We ran PBE+D3(BJ) on a two-dimensional crystal of tetradymite Bi2Te2S (thickness 1 layer) and found that its EA is 4.37 eV. When SnSi4C3Ge2 (P3m1, #156) is calculated with RPBE+D3, the density of states within about 0.4 eV of the Fermi energy is 0.131 states/eV per atom. We ran MS2 on a neutral Te-on-Sn antisite in SnSb2Te4 (R-3m) (28-atom cell, from the pure elements) (remark: doubtful: it includes the strain energy of another functional's geometry) and found that its defect formation enthalpy ΔHf is 1.48 eV. We ran PBEsol on KYS2 (R-3m, #166) and found that its static εr is 11.9. We ran PBEsol on Hf3MoW2N6 (P3, #143) and found that its cell volume per atom is 11.4 Å3/atom. When CdHgMgZnSe4 (Aem2, #39) is calculated with PBEsol (remark: doubtful: it includes the strain energy of another functional's geometry), the ΔHf is -0.64 eV/atom. When Ti2Nb2C3N (I4/mmm, #139) is calculated with r2SCAN, the computed band gap Eg is 0.00 eV. When gallium incorporated on the lead sublattice (GaPb) in PbNi3SnS2 (R-3m, #166) (1/4 substitution) is calculated with PBE, the a is 5.518 angstrom, the cell length c is 13.66 angstrom, the mean distance between the dopant and its 6 nearest neighbours is 2.612 angstrom and the volumetric strain based on volume per atom is -2.686 %.